Calculated properties

In-Ga-Zn oxide (amorphous, 1:1:2 metal atomic ratio), Ga atom (bonded to 4 O; 3.68 Å from the defect) at interstitial H (charge -1; as a hydroxyl; nearest metals Zn at 2.4 Å, Ga at 2.6 Å, Ga at 2.7 Å, Zn at 3.0 Å and Ga at 3.0 Å) by r²SCAN (remark: not checked against measurements; a learned potential made the glass; metals trap two of the electrons, and in HSE06 such forms are almost never as stable as charge +1; without the cell's charged background, about 0.2 eV higher per unit of positive charge; with the core hole its sign may differ) → initial-state ΔBE(Ga 1s) vs. the Ga mean in the defect-free film 0.35 eV, initial-state ΔBE(Ga 1s) vs. the same atom without the defect 0.16 eV
amorphous In-Ga-Zn oxide (In:Ga:Zn = 2:2:1), Ga atom (bonded to 4 O; 3.74 Å from the defect) at interstitial H (charge -1; as H on metal; nearest metals Zn at 1.6 Å, In at 2.3 Å, In at 2.6 Å, Ga at 3.4 Å and In at 3.6 Å) by r²SCAN (remark: not checked against measurements; a learned potential made the glass; usually not the lowest form at this charge; without the cell's charged background, about 0.2 eV higher per unit of positive charge; with the core hole its sign may differ) → initial-state ΔBE(Ga 1s) vs. the Ga mean in the defect-free film -0.05 eV, initial-state ΔBE(Ga 1s) vs. the same atom without the defect 0.11 eV
amorphous InGaZnO<sub>4</sub> quenched at 3 K/ps, Ga atom (bonded to 4 O; 3.09 Å from the defect) at an O vacancy holding one H (charge +1; as H on metal; the missing O was bonded to 3 In and 1 Zn; nearest metals Zn at 2.0 Å, In at 2.0 Å, In at 2.7 Å, In at 3.1 Å and Ga at 3.3 Å) by r²SCAN (remark: not checked against measurements; a learned potential made the glass; without the cell's charged background, about 0.2 eV higher per unit of positive charge; with the core hole its sign may differ) → initial-state ΔBE(Ga 1s) vs. the Ga mean in the defect-free film 0.09 eV, initial-state ΔBE(Ga 1s) vs. the same atom without the defect 0.08 eV
amorphous form of Ga<sub>2</sub>O<sub>3</sub>, Ga atom (bonded to 4 O; 2.88 Å from the defect) at interstitial H (charge -1; as H on metal; nearest metals Ga at 1.6 Å, Ga at 2.4 Å, Ga at 2.6 Å, Ga at 2.9 Å and Ga at 2.9 Å) by r²SCAN (remark: not checked against measurements; a learned potential made the glass; the structure isn't a minimum in HSE06; usually not the lowest form at this charge; without the cell's charged background, about 0.2 eV higher per unit of positive charge; with the core hole its sign may differ) → initial-state ΔBE(Ga 1s) vs. the Ga mean in the defect-free film -0.06 eV, initial-state ΔBE(Ga 1s) vs. the same atom without the defect -0.01 eV
In-Ga-Zn oxide (amorphous, 1:3:2 metal atomic ratio), Ga atom (bonded to 4 O; 2.98 Å from the defect) at interstitial H (charge -1; as a hydroxyl; nearest metals Ga at 2.3 Å, Zn at 2.5 Å, Ga at 2.8 Å, Zn at 2.8 Å and Ga at 2.9 Å) by r²SCAN (remark: not checked against measurements; a learned potential made the glass; metals trap two of the electrons, and in HSE06 such forms are almost never as stable as charge +1; without the cell's charged background, about 0.2 eV higher per unit of positive charge; with the core hole its sign may differ) → initial-state ΔBE(Ga 1s) vs. the Ga mean in the defect-free film 0.08 eV, initial-state ΔBE(Ga 1s) vs. the same atom without the defect 0.00 eV
In-Ga-Zn oxide (amorphous, 1:2:1 metal atomic ratio), Ga atom (bonded to 5 O; to 6 O without the defect; 3.99 Å from the defect) at an O vacancy holding one H (charge +1; as H on metal; the missing O was bonded to 3 Ga; nearest metals Ga at 1.9 Å, Ga at 2.3 Å, Ga at 2.3 Å, Zn at 2.5 Å and Ga at 3.4 Å) by r²SCAN (remark: not checked against measurements; a learned potential made the glass; without the cell's charged background, about 0.2 eV higher per unit of positive charge; with the core hole its sign may differ) → initial-state ΔBE(Ga 1s) vs. the Ga mean in the defect-free film 0.23 eV, initial-state ΔBE(Ga 1s) vs. the same atom without the defect -0.03 eV
amorphous Ga-Zn oxide (Ga:Zn = 2:1), Ga atom (bonded to 4 O; 3.37 Å from the defect) at an O vacancy holding one H (charge +1; as H on metal; the missing O was bonded to 3 Ga; nearest metals Ga at 1.9 Å, Ga at 2.4 Å, Ga at 2.6 Å, Ga at 3.0 Å and Zn at 3.3 Å) by r²SCAN (remark: not checked against measurements; a learned potential made the glass; includes a lasting rearrangement of the glass; without the cell's charged background, about 0.2 eV higher per unit of positive charge; with the core hole its sign may differ) → initial-state ΔBE(Ga 1s) vs. the Ga mean in the defect-free film 0.15 eV, initial-state ΔBE(Ga 1s) vs. the same atom without the defect 0.17 eV
amorphous InGaO_x (In/Ga = 2/1), Ga atom (bonded to 5 O; to 4 O without the defect; 3.68 Å from the defect) at an O vacancy holding one H (charge +1; as H on metal; the missing O was bonded to 3 In and 1 Ga; nearest metals In at 2.1 Å, Ga at 2.1 Å, In at 2.4 Å, In at 2.6 Å and In at 3.3 Å) by r²SCAN (remark: not checked against measurements; a learned potential made the glass; without the cell's charged background, about 0.2 eV higher per unit of positive charge; with the core hole its sign may differ) → initial-state ΔBE(Ga 1s) vs. the Ga mean in the defect-free film 0.01 eV, initial-state ΔBE(Ga 1s) vs. the same atom without the defect -0.25 eV
amorphous InGaO_x (In/Ga = 1/2), Ga atom (bonded to 5 O; to 6 O without the defect; 3.74 Å from the defect) at an O vacancy (charge 0; the missing O was bonded to 1 In and 2 Ga; nearest metals Ga at 1.6 Å, Ga at 1.8 Å, In at 2.2 Å, Ga at 3.2 Å and Ga at 3.5 Å) by r²SCAN (remark: not checked against measurements; a learned potential made the glass; with the core hole its sign may differ) → initial-state ΔBE(Ga 1s) vs. the Ga mean in the defect-free film 0.43 eV, initial-state ΔBE(Ga 1s) vs. the same atom without the defect 0.32 eV
In-Ga-Zn oxide (amorphous, 1:3:6 metal atomic ratio), Ga atom (bonded to 4 O; 3.95 Å from the defect) at an O vacancy (charge +2; the missing O was bonded to 1 Ga and 3 Zn; nearest metals Zn at 2.1 Å, Ga at 2.3 Å, Zn at 2.5 Å, Zn at 2.6 Å and Zn at 3.1 Å) by r²SCAN (remark: not checked against measurements; a learned potential made the glass; includes a lasting rearrangement of the glass; without the cell's charged background, about 0.2 eV higher per unit of positive charge; with the core hole its sign may differ) → initial-state ΔBE(Ga 1s) vs. the Ga mean in the defect-free film -0.15 eV, initial-state ΔBE(Ga 1s) vs. the same atom without the defect -0.04 eV
In-Ga-Zn oxide (amorphous, 2:1:1 metal atomic ratio), Ga atom (bonded to 4 O; 3.77 Å from the defect) at interstitial H (charge -1; as a hydroxyl; nearest metals Zn at 2.5 Å, Zn at 2.6 Å, In at 2.6 Å, In at 2.8 Å and Ga at 2.8 Å) by r²SCAN (remark: not checked against measurements; a learned potential made the glass; metals trap two of the electrons, and in HSE06 such forms are almost never as stable as charge +1; includes a lasting rearrangement of the glass; without the cell's charged background, about 0.2 eV higher per unit of positive charge; with the core hole its sign may differ) → initial-state ΔBE(Ga 1s) vs. the Ga mean in the defect-free film -0.17 eV, initial-state ΔBE(Ga 1s) vs. the same atom without the defect 0.08 eV
amorphous GaZnO_x (Ga/Zn = 5/1), Ga atom (bonded to 4 O; 2.79 Å from the defect) at interstitial H (charge +1; as a hydroxyl; nearest metals Ga at 2.3 Å, Ga at 2.4 Å, Zn at 2.4 Å, Ga at 2.7 Å and Ga at 2.8 Å) by r²SCAN (remark: not checked against measurements; a learned potential made the glass; without the cell's charged background, about 0.2 eV higher per unit of positive charge; with the core hole its sign may differ) → initial-state ΔBE(Ga 1s) vs. the Ga mean in the defect-free film 0.11 eV, initial-state ΔBE(Ga 1s) vs. the same atom without the defect -0.07 eV
In-Ga-Zn oxide (amorphous, 2:3:1 metal atomic ratio), Ga atom (bonded to 5 O; 3.30 Å from the defect) at interstitial H (charge -1; as a hydroxyl; nearest metals Zn at 2.5 Å, Ga at 2.6 Å, In at 2.8 Å, In at 2.9 Å and In at 3.0 Å) by r²SCAN (remark: not checked against measurements; a learned potential made the glass; metals trap two of the electrons, and in HSE06 such forms are almost never as stable as charge +1; includes a lasting rearrangement of the glass; without the cell's charged background, about 0.2 eV higher per unit of positive charge; with the core hole its sign may differ) → initial-state ΔBE(Ga 1s) vs. the Ga mean in the defect-free film 0.28 eV, initial-state ΔBE(Ga 1s) vs. the same atom without the defect 0.04 eV
amorphous InGaO_x (In/Ga = 3/1), Ga atom (neighbours O at 1.80, 1.85, 1.88 and 1.89 Å; nearest metal In at 2.96 Å; 2.99 Å from the defect) at an O vacancy (charge +2; the missing O was bonded to 2 In and 1 Ga; nearest metals In at 2.4 Å, In at 2.5 Å, Ga at 3.0 Å, In at 3.2 Å and Ga at 3.4 Å) by r²SCAN (remark: not checked against measurements; a learned potential made the glass; without the cell's charged background, about 0.2 eV higher per unit of positive charge; with the core hole its sign may differ) → initial-state ΔBE(Ga 1s) vs. the Ga mean in the defect-free film 0.15 eV, initial-state ΔBE(Ga 1s) vs. the same atom without the defect 0.52 eV
In-Ga-Zn oxide (amorphous, 4:2:3 metal atomic ratio), Ga atom (bonded to 4 O; 2.12 Å from the defect) at an O vacancy (charge +2; the missing O was bonded to 1 Ga and 2 Zn; nearest metals Zn at 2.0 Å, Ga at 2.1 Å, Zn at 2.3 Å, In at 3.5 Å and Ga at 3.6 Å) by r²SCAN (remark: not checked against measurements; a learned potential made the glass; without the cell's charged background, about 0.2 eV higher per unit of positive charge; with the core hole its sign may differ) → initial-state ΔBE(Ga 1s) vs. the Ga mean in the defect-free film 0.40 eV, initial-state ΔBE(Ga 1s) vs. the same atom without the defect 0.37 eV